{"formula": "bare ruthenium(0001)", "case": "reaction Hf(NMe2)4 → Hf(NMe2)3* + NMe2* (Hf(NMe2)4 = tetrakis(dimethylamido)hafnium) at a full inhibitor layer of 1-hexyne (bound by BuCCH → C6H9* + ½ H2; 6.3 per nm²), 1.57 nm² surface unit cell", "xc": "rev-vdW-DF2//r2SCAN+rVV10", "remark": "not checked against measurements; a structure isn't fully relaxed; a surface atom is drawn up, over an unknown barrier; from a constrained structure, not a true saddle", "ΔE‡ relative to the separated reactants [eV]": 8.18, "activation barrier from the adsorbed state [eV]": 8.71, "shift of the transition-state energy by the inhibitor, inhibited less uninhibited surface, each at its best site [eV]": 10.73}
{"formula": "hydrogenated amorphous silicon carbide (a-SiC:H, 42 at.% H, Si40C44H60 cell)", "case": "reaction Si-CH3 + H2 → Si-H + CH4 of one molecule with one Si-CH3 bond, at one typical 1.88 Å bond of the attacked SiC4 unit, leaving-group C attached to 3 H and 1 Si, its other bonds at 109°, 112° and 113° to this one", "xc": "r2SCAN+rVV10", "remark": "barely checked against measurements; the glass is a bond-switching model; other bonds change too; probably about 0.2 eV too low, to judge by coupled cluster on molecules", "saddle-point energy (isolated molecule + pristine glass taken as zero) [eV]": 2.91, "E_act with respect to the molecule's most favorable state next to the bond [eV]": 2.73}
{"formula": "w-CoO(0001) with a bridging OH density of 5.7 × 10¹⁴ cm⁻² (Co native oxide model)", "case": "reaction [C4H9S]* + HfCl4 → Cl* + [C4H9S]HfCl3 at a full inhibitor layer of butanethiol (bound by BuSH + OH* → C4H9S* + H2O; 5.7 per nm²), 1.40 nm² surface unit cell", "xc": "optB88-vdW//r2SCAN+rVV10", "remark": "not checked against measurements; from a constrained structure, not a true saddle; this method nearly closes the oxide's gap", "ΔE‡ relative to the separated reactants [eV]": 2.93, "activation barrier from the adsorbed state [eV]": 3.36}
{"formula": "amorphous HfO2 with 6.7 OH/nm²", "case": "reaction O-H* + HfCp2Cl2 → O-Hf(C5H5)Cl2* + CpH (HfCp2Cl2 = dichlorobis(cyclopentadienyl)hafnium) at a full inhibitor layer of aniline (bound by aniline + OH* → C6H6N* + H2O; 4.2 per nm²), 1.19 nm² surface unit cell", "xc": "ωB97M-V//r2SCAN+rVV10", "remark": "not checked against measurements; from a constrained structure, not a true saddle; one patch of a glass that a learned potential made", "ΔE‡ relative to the separated reactants [eV]": 4.72, "activation barrier from the adsorbed state [eV]": 5.58, "shift of the transition-state energy by the inhibitor, inhibited less uninhibited surface, each at its best site [eV]": 5.38}
{"formula": "bare tungsten(110)", "case": "reaction HfCp(NMe2)3 → C11H22HfN3* + H* (by C-H scission; HfCp(NMe2)3 = (cyclopentadienyl)tris(dimethylamido)hafnium) at a full inhibitor layer of trimethoxy(propyl)silane (bound by Si(nPr)(OMe)3 → SiC5H13O2* + CH2O* + ½ H2; 2.0 per nm²), 1.48 nm² surface unit cell", "xc": "optB88-vdW//r2SCAN+rVV10", "remark": "not checked against measurements; the inhibitors move aside, over an unknown barrier", "ΔE‡ relative to the separated reactants [eV]": 0.65, "activation barrier from the adsorbed state [eV]": 1.81, "shift of the transition-state energy by the inhibitor, inhibited less uninhibited surface, each at its best site [eV]": 3.17}
{"formula": "amorphous Al2O3 with 7.2 OH/nm²", "case": "reaction O-H* + Hf(NMe2)4 → O-Hf(NMe2)3* + HNMe2 (Hf(NMe2)4 = tetrakis(dimethylamido)hafnium) at a full inhibitor layer of (dimethylamino)trimethylsilane (bound by SiMe3(NMe2) + H* → SiC3H9* + C2H7N; 2.7 per nm²), less one molecule per cell,, 1.11 nm² surface unit cell", "xc": "ωB97M-V//r2SCAN+rVV10", "remark": "not checked against measurements; one patch of a glass that a learned potential made; the slab has a lower form", "ΔE‡ relative to the separated reactants [eV]": -0.91, "activation barrier from the adsorbed state [eV]": 0.27, "energy of the adsorbed products relative to the separated reactants [eV]": -1.73, "overall reaction energy, separated reactants to separated products [eV]": -1.56}
{"formula": "bare TiN(100)", "case": "reaction RuCp2 → C10H9Ru* + H* (by C-H scission, with the H going to the surface's N; RuCp2 = bis(cyclopentadienyl)ruthenium) at a full inhibitor layer of bis(dimethylamino)dimethylsilane (bound by SiMe2(NMe2)2 → SiC4H12N* + C2H6N*; 1.1 per nm²), less one molecule per cell,, 1.78 nm² cell", "xc": "optB88-vdW//r2SCAN+rVV10", "remark": "not checked against measurements", "ΔE‡ relative to the separated reactants [eV]": 0.14, "activation barrier from the adsorbed state [eV]": 1.02, "shift of the transition-state energy by the inhibitor, inhibited less uninhibited surface, each at its best site [eV]": -0.17, "energy of the adsorbed products relative to the separated reactants [eV]": -0.16}
{"formula": "Si32C16O48H32 model of organosilicate glass (SiCOH) in which one bridge in four is CH2", "case": "reaction Si-C + H2O → Si-OH + H-C of one molecule with one Si-C bond, arithmetic mean across 3 typical bonds", "xc": "r2SCAN+rVV10", "remark": "barely checked against measurements; the glass is a bond-switching model; probably about 0.2 eV too low, to judge by coupled cluster on molecules", "saddle-point energy (isolated molecule + pristine glass taken as zero) [eV]": 1.87, "E_act with respect to the molecule's most favorable state next to the bond [eV]": 2.36}
{"formula": "amorphous SiO2 with 4.1 OH/nm²", "case": "reaction O-H* + MoOCl4 → O-MoOCl3* + HCl at a full inhibitor layer of (dimethylamino)trimethylsilane (bound by SiMe3(NMe2) + H* → SiC3H9* + C2H7N; 2.8 per nm²), less one molecule per cell,, 1.45 nm² surface unit cell", "xc": "rev-vdW-DF2//r2SCAN+rVV10", "remark": "not checked against measurements; one patch of a glass that a learned potential made; the slab has a lower form", "ΔE‡ relative to the separated reactants [eV]": 0.45, "activation barrier from the adsorbed state [eV]": 0.99, "shift of the transition-state energy by the inhibitor, inhibited less uninhibited surface, each at its best site [eV]": 0.74, "energy of the adsorbed products relative to the separated reactants [eV]": 0.05, "overall reaction energy, separated reactants to separated products [eV]": 0.27}
{"formula": "a-Si3N4 slab terminated by NH2 (4.3 nm⁻²) and NH (4.3 nm⁻²)", "case": "reaction [C6H5S]* + Mo(CO)6 → [C6H5S]Mo(CO)5* + CO at a full inhibitor layer of benzenethiol (bound by PhSH + NH2* → C6H5S* + NH3; 3.4 per nm²), 1.16 nm² surface unit cell", "xc": "HSE06-D3(BJ)//r2SCAN+rVV10", "remark": "not checked against measurements; an unconfirmed saddle; its edge-sharing tetrahedra may be unusually reactive; one patch of a glass that a learned potential made; the slab has a lower form", "ΔE‡ relative to the separated reactants [eV]": 2.36, "activation barrier from the adsorbed state [eV]": 2.87}
{"formula": "a-SiN:H ([H] = 20 at.%, cell composition Si44N62H26)", "case": "reaction Si-H + H2S → Si-SH + H2 of one molecule with one Si-H bond, one site selected for low final-state energy, d(Si–H) = 1.48 Å, attacked Si with 1 H and 3 N neighbors, leaving H with 1 Si", "xc": "PBE0-D3(BJ) on r2SCAN+rVV10 geometries", "remark": "barely checked against measurements; the glass is a bond-switching model; probably about 0.2 eV too low, to judge by coupled cluster on molecules", "saddle-point energy (isolated molecule + pristine glass taken as zero) [eV]": 1.27, "E_act with respect to the molecule's most favorable state next to the bond [eV]": 2.02}
{"formula": "bare Mo(110)", "case": "reaction [C6H17N2Si]* + HfCl4 → Cl* + [C6H17N2Si]HfCl3* at a full inhibitor layer of bis(dimethylamino)dimethylsilane (bound by SiMe2(NMe2)2 → SiC6H17N2* + ½ H2; 2.0 per nm²), 1.54 nm² cell", "xc": "optB88-vdW//r2SCAN+rVV10", "remark": "not checked against measurements; an unconfirmed saddle", "ΔE‡ relative to the separated reactants [eV]": 0.20, "activation barrier from the adsorbed state [eV]": 0.84}
{"formula": "amorphous InGaZnO4 with 6.9 OH/nm²", "case": "reaction MoO2Cl2 → MoO2Cl* + Cl* at a full inhibitor layer of butanethiol (bound by BuSH + OH* → C4H9S* + H2O; 5.2 per nm²), less one molecule per cell,, 1.16 nm² surface unit cell", "xc": "HSE06-D3(BJ)//r2SCAN+rVV10", "remark": "not checked against measurements; one patch of a glass that a learned potential made; the slab has a lower form; the top may be a constrained point on the way into the layer", "ΔE‡ relative to the separated reactants [eV]": -0.58}
{"formula": "bare copper(111)", "case": "reaction Ru(EtCp)2 → Ru(EtCp)* + EtCp* (Ru(EtCp)2 = bis(ethylcyclopentadienyl)ruthenium) at a full inhibitor layer of 1,3-dimethylimidazol-2-ylidene (bound by IMe → C5H7N2* + ½ H2; 3.4 per nm²), 1.48 nm² surface unit cell", "xc": "r2SCAN+rVV10", "remark": "not checked against measurements; a surface atom is drawn up, over an unknown barrier; from a constrained structure, not a true saddle", "ΔE‡ relative to the separated reactants [eV]": 3.60, "activation barrier from the adsorbed state [eV]": 4.33, "shift of the transition-state energy by the inhibitor, inhibited less uninhibited surface, each at its best site [eV]": 3.73}
{"formula": "amorphous TiO2 with 4.1 OH per nm²", "case": "reaction O-[C3H9Si]* + MoCl5 → O-MoCl4* + [C3H9Si]Cl at a full inhibitor layer of (dimethylamino)trimethylsilane (bound by SiMe3(NMe2) + H* → SiC3H9* + C2H7N; 3.4 per nm²), 1.46 nm² cell", "xc": "r2SCAN+rVV10", "remark": "not checked against measurements; a surface atom is drawn up, over an unknown barrier; an unconfirmed saddle; one patch of a glass that a learned potential made; other bonds change too", "ΔE‡ relative to the separated reactants [eV]": 0.28, "activation barrier from the adsorbed state [eV]": 0.81}
{"formula": "glassy GeO2", "case": "reaction Ge-O + HF → Ge-F + H-O of one molecule with one Ge-O bond, attack on the Ge of an GeO4 unit at one 1.76 Å bond chosen for a low saddle point, leaving O shared by 2 Ge with a bridging angle of 110°", "xc": "r2SCAN+rVV10", "remark": "barely checked against measurements; a learned potential made the glass; probably about 0.2 eV too low, to judge by coupled cluster on molecules; the attacked bond doesn't fully break", "saddle-point energy (isolated molecule + pristine glass taken as zero) [eV]": -0.08}
{"formula": "AlN(0001), with NH2 on three in four of the top Al atoms and NH3 on the rest", "case": "reaction N-H* + butanal → N-(butanal·H)*, 1.00 nm² cell", "xc": "r2SCAN+rVV10", "remark": "this method missed its lab check on barriers; the polar slab has an unscreened field", "ΔE‡ relative to the separated reactants [eV]": 0.15}
{"formula": "organosilicate glass (SiCOH) with two methyl groups to three Si (modelled as Si27C18O45H54)", "case": "reaction Si-CH3 + HF → Si-F + CH4 of one molecule with one Si-CH3 bond, mean over 3 typical bonds", "xc": "rev-vdW-DF2 on r2SCAN+rVV10 geometries", "remark": "barely checked against measurements; the glass is a bond-switching model; probably about 0.2 eV too low, to judge by coupled cluster on molecules", "saddle-point energy (isolated molecule + pristine glass taken as zero) [eV]": 1.43, "E_act with respect to the molecule's most favorable state next to the bond [eV]": 1.83}
{"formula": "hydrogenated amorphous silicon carbonitride (SiCN:H) with 21% H (modelled as Si46N32C26H28)", "case": "reaction Si-N + NH3 → Si-NH2 + H-N of one molecule with one Si-N bond, lowest found in a search over such bonds", "xc": "r2SCAN+rVV10", "remark": "barely checked against measurements; the glass is a bond-switching model; this glass's gap and easiest reactions may be those of defects; probably about 0.2 eV too low, to judge by coupled cluster on molecules; the molecule may have easier ways to react", "saddle-point energy (isolated molecule + pristine glass taken as zero) [eV]": -0.08}
{"formula": "glassy HfSiO4", "case": "reaction Hf-O + HCl → Hf-Cl + H-O of one molecule with one Hf-O bond, one 1.99 Å bond chosen for a low-energy saddle point, first coordination shell 5 O around the attacked Hf and 1 Si + 1 Hf around the leaving O, whose bond angle is 109°", "xc": "rev-vdW-DF2 on r2SCAN+rVV10 geometries", "remark": "barely checked against measurements; a learned potential made the glass; probably about 0.2 eV too low, to judge by coupled cluster on molecules; the search is unsure in glasses with a metal; the attacked bond doesn't fully break", "saddle-point energy (isolated molecule + pristine glass taken as zero) [eV]": -0.16, "E_act with respect to the molecule's most favorable state next to the bond [eV]": 0.27}
{"formula": "amorphous Na2Si2O5", "case": "reaction Si-O + H2O → Si-OH + H-O of one molecule with one Si-O bond, at one 1.63 Å bond picked as typical, with the attacked Si bonded to 4 O, and the leaving O to 2 Si and 1 Na at angles of 117° and 122° to the bond", "xc": "PBE0-D3(BJ) on r2SCAN+rVV10 geometries", "remark": "barely checked against measurements; a learned potential made the glass; other bonds change too; probably about 0.2 eV too low, to judge by coupled cluster on molecules; the search is unsure in glasses with a metal; the highest of 2 saddles; a higher saddle may lie on the way", "saddle-point energy (isolated molecule + pristine glass taken as zero) [eV]": 1.28}
{"formula": "glassy Hf2Si2O5N2", "case": "reaction Hf-O + H2O → Hf-OH + H-O of one molecule with one Hf-O bond, one typical scissile bond (2.11 Å), attack at Hf bearing 4 O and 2 N, leaving-group O attached to 1 Si and 2 Hf at 97° and 100° to the scissile bond", "xc": "PBE0-D3(BJ) on r2SCAN+rVV10 geometries", "remark": "barely checked against measurements; a learned potential made the glass; other bonds change too; probably about 0.2 eV too low, to judge by coupled cluster on molecules; the search is unsure in glasses with a metal; the attacked bond doesn't fully break; a higher saddle may lie on the way", "saddle-point energy (isolated molecule + pristine glass taken as zero) [eV]": 1.21}
{"formula": "bare cobalt(0001)", "case": "reaction Hf(NMe2)4 → Hf(NMe2)3* + NMe2* (Hf(NMe2)4 = tetrakis(dimethylamido)hafnium) at a full inhibitor layer of bis(dimethylamino)dimethylsilane (bound by SiMe2(NMe2)2 → SiC6H17N2* + ½ H2; 0.7 per nm²), 1.47 nm² surface unit cell", "xc": "r2SCAN+rVV10", "remark": "not checked against measurements; an unconfirmed saddle; the inhibitors move aside, over an unknown barrier", "ΔE‡ relative to the separated reactants [eV]": -1.48, "activation barrier from the adsorbed state [eV]": 0.40}
{"formula": "hydroxylated monoclinic ZrO2(-111), with 4.5 bridging OH per nm²", "case": "reaction Ru(tmm)(CO)3 → Ru(tmm)(CO)2* + CO (Ru(tmm)(CO)3 = tricarbonyl(trimethylenemethane)ruthenium) at a full inhibitor layer of 3-hexyne (bound by hexyne + H* → C6H11*; 3.0 per nm²), less one molecule per cell,, 1.33 nm² cell", "xc": "r2SCAN+rVV10", "remark": "not checked against measurements; an unconfirmed saddle; the reference layer relaxed to a lower form", "ΔE‡ relative to the separated reactants [eV]": 1.46, "activation barrier from the adsorbed state [eV]": 2.13, "shift of the transition-state energy by the inhibitor, inhibited less uninhibited surface, each at its best site [eV]": 0.76}
{"formula": "glassy Si2N2O", "case": "reaction Si-O + HCl → Si-Cl + H-O of one molecule with one Si-O bond, minimum from a search over such bonds", "xc": "r2SCAN on r2SCAN+rVV10 geometries", "remark": "barely checked against measurements; a learned potential made the glass; probably about 0.2 eV too low, to judge by coupled cluster on molecules; the molecule may have easier ways to react; the attacked bond doesn't fully break", "saddle-point energy (isolated molecule + pristine glass taken as zero) [eV]": 0.71}
{"formula": "bare NiAl(110)", "case": "reaction HfCl4 → HfCl3* + Cl* at a full inhibitor layer of aniline (bound by aniline → C6H6N* + ½ H2; 4.3 per nm²), less one molecule per cell,, 0.92 nm² cell", "xc": "r2SCAN+rVV10", "remark": "not checked against measurements; the top may be a constrained point on the way into the layer", "ΔE‡ relative to the separated reactants [eV]": -0.09, "shift of the transition-state energy by the inhibitor, inhibited less uninhibited surface, each at its best site [eV]": 1.09}
{"formula": "glassy La2Si2O7", "case": "reaction Si-O + H2O → Si-OH + H-O of one molecule with one Si-O bond, attack at Si with 4 O nearest neighbors, breaking a typical 1.6 Å bond to O, which has 1 Si and 2 La neighbors and bond angles of 124° and 134° with that bond", "xc": "PBE0-D3(BJ) on r2SCAN+rVV10 geometries", "remark": "barely checked against measurements; a learned potential made the glass; other bonds change too; probably about 0.2 eV too low, to judge by coupled cluster on molecules; the search is unsure in glasses with a metal; the highest of 3 saddles; a higher saddle may lie on the way", "saddle-point energy (isolated molecule + pristine glass taken as zero) [eV]": 1.17}
{"formula": "amorphous organosilicate dielectric (SiCOH) averaging 0.33 methyl groups per silicon atom (simulated as Si30C10O55H30)", "case": "reaction Si-CH3 + HF → Si-F + CH4 of one molecule with one Si-CH3 bond, attack on Si bonded to 3 O and 1 C, cleaving one 1.84 Å bond to C that carries 3 H and 1 Si, at 110°, 111° and 112° to that bond, site chosen for low TS energy", "xc": "rev-vdW-DF2 on r2SCAN+rVV10 geometries", "remark": "barely checked against measurements; the glass is a bond-switching model; probably about 0.2 eV too low, to judge by coupled cluster on molecules", "saddle-point energy (isolated molecule + pristine glass taken as zero) [eV]": 1.27, "E_act with respect to the molecule's most favorable state next to the bond [eV]": 1.64}
{"formula": "P-doped amorphous SiO2 (PSG) with eight Si atoms for every P atom (simulation cell Si32P4O74)", "case": "reaction Si-O + H2 → Si-H + H-O of one molecule with one Si-O bond, for one representative 1.62 Å Si–O bond, attacked Si coordinated by 4 O, leaving O by 2 Si, Si–O–Si angle 148°", "xc": "r2SCAN+rVV10", "remark": "barely checked against measurements; the glass is a bond-switching model; probably about 0.2 eV too low, to judge by coupled cluster on molecules", "saddle-point energy (isolated molecule + pristine glass taken as zero) [eV]": 2.75, "E_act with respect to the molecule's most favorable state next to the bond [eV]": 2.67}